Simulation summary

r²SCAN (VASP) gives O on P's site at the coherent twin boundary on (111) in GaP (space group F-43m) (a rotation twin, charge +1, relative to its site in the bulk on the polar fault's lower-energy side) (remark: not checked against measurements; uncertain by about 0.005 eV from the potential step across the fault) an E_site at d = 1.2 Å from the fault center (cation-face side, hexagonal layer) of -0.033 eV, a site energy at 2.0 Å from the fault center toward the anion face (cubic stacking) of 0.023 eV, a site energy at 4.3 Å from the fault center toward the cation face (cubic stacking) of 0.013 eV, a site energy at 5.1 Å from the fault center toward the anion face (cubic stacking) of 0.001 eV and a site energy at 7.5 Å from the fault center toward the cation face (cubic stacking) of 0.004 eV. r²SCAN+rVV10 on rescaled PBEsol geometries gives the solute In on the (110) surface of W (space group Im-3m) (unreconstructed, with the step along [1-11], on the vicinal (5 4 -1) surface with terraces 11.6 Å wide, one In per 8.2 Å of step, relative to In in place of a top-layer W atom in the terrace's middle) (remark: not checked against measurements) a site energy for substitution of a step-edge W atom of -0.28 eV, a substitutional site energy at a surface-layer W position at the step bottom of 1.55 eV, a site energy E_site as an adatom attached to the step edge (bulk reference for the extra host W atom) of -0.36 eV and an E_site (solute adatom on the terrace, μ_W = E_bulk per atom) of 0.42 eV. RPBE on rescaled PBEsol geometries predicts that the cobalt impurity atom on the (111) facet of iridium (space group Fm-3m) (unreconstructed, with the B step (close-packed, with a triangular microfacet), on the vicinal (332) surface with terraces 12.5 Å wide, one Co per 8.1 Å of step, relative to Co in place of a top-layer Ir atom in the terrace's middle) (remark: not checked against measurements) has a site energy for substitution of a step-edge Ir atom of -0.29 eV, a substitutional site energy at a surface-layer Ir position at the step bottom of 0.15 eV, a site energy E_site as an adatom attached to the step edge (bulk reference for the extra host Ir atom) of 0.11 eV and an E_site (solute adatom on the terrace, μ_Ir = E_bulk per atom) of 0.66 eV. RPBE on rescaled PBEsol geometries gives the silicon impurity atom on the (111) facet of rhodium metal (space group Fm-3m) (unreconstructed, with the B step (close-packed, with a triangular microfacet), on the vicinal (332) surface with terraces 12.3 Å wide, one Si per 8.0 Å of step, relative to Si in place of a top-layer Rh atom in the terrace's middle) (remark: not checked against measurements) a site energy for substitution of a step-edge Rh atom of -0.35 eV, a substitutional site energy at a surface-layer Rh position at the step bottom of 0.23 eV, a site energy E_site as an adatom attached to the step edge (bulk reference for the extra host Rh atom) of -0.05 eV and an E_site (solute adatom on the terrace, μ_Rh = E_bulk per atom) of 0.66 eV. PBEsol on rescaled r²SCAN geometries (VASP) predicts that substitutional N on the C site at the (111) intrinsic stacking fault in carbon (space group Fd-3m) (charge +1, relative to its site in the bulk) (remark: not checked against measurements) has a relative energy of the site with local hexagonal stacking at a distance of 0.3 Å from the middle of the fault of 0.023 eV, a relative energy of the site with local hexagonal stacking at a distance of 1.8 Å from the middle of the fault of 0.018 eV and an E_site at d = 3.9 Å from the fault center (cubic layer) of 0.009 eV. RPBE on rescaled r²SCAN geometries (VASP) predicts that substitutional Cu on the Ag site at the (111) intrinsic stacking fault in elemental silver (space group Fm-3m) (relative to its site in the bulk) (remark: not checked against measurements) has a relative energy of the site with local hexagonal stacking at a distance of 1.2 Å from the middle of the fault of 0.005 eV, an E_site at d = 3.6 Å from the fault center (cubic layer) of 0.003 eV and an E_site at d = 5.9 Å from the fault center (cubic layer) of 0.000 eV. RPBE on rescaled r²SCAN geometries (VASP) gives Si_Sc at the (111) CTB in scandium trialuminide (space group Pm-3m) (a mirror twin, relative to its site in the bulk) (remark: not checked against measurements; the reference site may not be converged) an E_site at d = 0.0 Å from the fault center (next to 12 Al) of -0.127 eV and an E_site at d = 2.3 Å from the fault center (next to 12 Al) of -0.152 eV. HSE06 on r²SCAN geometries (VASP) gives O_C at the (4,4) quadruple Shockley stacking fault (4SSF) on (0001) in silicon carbide (space group P6_3mc) (4H polytype, Zhdanov numbers counted towards the Si face, charge 0, relative to its cubic site in the bulk) (remark: not checked against measurements; a lower structure may be missing) an E_site at d = 0.9 Å from the fault center (cation-face side, hexagonal layer) of 0.155 eV, a site energy at 1.6 Å from the fault center toward the anion face (cubic stacking) of 0.027 eV and a site energy at 3.5 Å from the fault center toward the cation face (cubic stacking) of -0.167 eV. DFT-PBEsol gives the gold impurity atom on the (111) facet of copper (space group Fm-3m) (unreconstructed, with the B step (close-packed, with a triangular microfacet), on the vicinal (332) surface with terraces 11.7 Å wide, one Au per 7.6 Å of step, relative to Au in place of a top-layer Cu atom in the terrace's middle) (remark: not checked against measurements) a site energy for substitution of a step-edge Cu atom of -0.03 eV, a substitutional site energy at a surface-layer Cu position at the step bottom of 0.23 eV, a site energy E_site as an adatom attached to the step edge (bulk reference for the extra host Cu atom) of 0.32 eV and an E_site (solute adatom on the terrace, μ_Cu = E_bulk per atom) of 0.96 eV. PBEsol on rescaled r²SCAN geometries (VASP) gives Be on Au's site at the intrinsic stacking fault on (111) in Au (space group Fm-3m) (relative to its site in the bulk) (remark: not checked against measurements; a lower structure may be missing) a relative energy of the site with local hexagonal stacking at a distance of 1.2 Å from the middle of the fault of 0.023 eV and an E_site at d = 3.6 Å from the fault center (cubic layer) of -0.013 eV.